First-principles data

[ωB97M-V//ωB97X-D3(BJ)] reactant complex (RC) for the ligand-exchange reaction RuF₅ + Si₂H₆ → RuHF₄ + SiH₃SiH₂F in the gas phase, spin multiplicity 4 (remark: not checked against measurements): enthalpy minus the summed enthalpies of the isolated reactants, all at 298 K = -82.1 kJ mol⁻¹
[r2SCAN-D4//ωB97X-D3(BJ)] the reactant complex of the gas-phase oxidative addition Ir(MeCp) + CH3CH2I → Ir(C2H5)(MeCp)I, triplet (remark: not checked against measurements; strong spin-orbit coupling is left out): enthalpy minus the summed enthalpies of the isolated reactants, all at 298 K = -148.5 kJ mol⁻¹
[r2SCAN-D4//ωB97X-D3(BJ)] intermediate of the gas-phase ligand exchange Pt(MeCp)(CH3)3 + Al(CH3)3 → Pt(CH3)4 + Al(MeCp)(CH3)2, singlet, both breaking and forming bonds present (remark: not checked against measurements): enthalpy minus the summed enthalpies of the isolated reactants, all at 298 K = -31.9 kJ mol⁻¹
[PBE0-D3(BJ)//ωB97X-D3(BJ)] reactant complex of the gas-phase protolysis Rh(acac)(cod) + N2H4 → Rh(NH2NH)(cod) + Hacac, singlet; Hacac: acetylacetone (enol), acac: acetylacetonate, cod: 1,5-cyclooctadiene (remark: not checked against measurements): enthalpy minus the summed enthalpies of the isolated reactants, all at 298 K = -26.2 kJ mol⁻¹
[PW6B95-D3(BJ)//ωB97X-D3(BJ)] the reactant complex of the gas-phase protolysis Ir(EtCp)(cod) + HI → Ir(cod)I + EtCpH, singlet; EtCpH: 1-ethylcyclopentadiene, cod: 1,5-cyclooctadiene (remark: not checked against measurements): enthalpy minus the summed enthalpies of the isolated reactants, all at 298 K = -29.5 kJ mol⁻¹
[r2SCAN-D4//ωB97X-D3(BJ)] reactant complex of the gas-phase reaction Hf(CH3O)3Cp + SiH(NH2)3 → HfH(CH3O)2Cp + Si(NH2)3(OCH3), singlet; second reactant: a molecular model of a hydride on nitride; surface modeled: silicon nitride (remark: not checked against measurements): enthalpy minus the summed enthalpies of the isolated reactants, all at 298 K = -41.5 kJ mol⁻¹
[ωB97M-V//ωB97X-D3(BJ)] reactant complex (RC) for the ligand-exchange reaction Ir(CH₂CHCH₂)(CO)₃ + AlH₃ → IrH(CO)₃ + AlH₂(CH₂CHCH₂) in the gas phase, spin-zero state (remark: not checked against measurements): enthalpy minus the summed enthalpies of the isolated reactants, all at 298 K = -68.5 kJ mol⁻¹
[ωB97M-V//ωB97X-D3(BJ)] the product complex of the gas-phase ligand exchange Al(CH3)2Cl + SiH2Cl2 → Al(CH3)Cl2 + SiH2ClCH3, singlet (remark: not checked against measurements): enthalpy minus the summed enthalpies of the isolated reactants, all at 298 K = -117.9 kJ mol⁻¹